Simulation summary

Within r2SCAN, a Zn atom (bonded to 4 O; to 5 O without the defect; 3.84 Å from the defect) at an O vacancy (charge +2; the missing O was bonded to 2 In and 1 Zn; nearest metals In at 2.0 Å, In at 2.1 Å, Zn at 2.3 Å, Ga at 3.1 Å and Zn at 3.2 Å) in a-InGaZnO4 (low density, 5.24 g/cc) (remark: such values missed their lab check; a learned potential made the glass; includes a lasting rearrangement of the glass) is found to have a quadrupole coupling C_Q of ⁶⁷Zn of -28.7 MHz and a field-gradient asymmetry η of 0.78.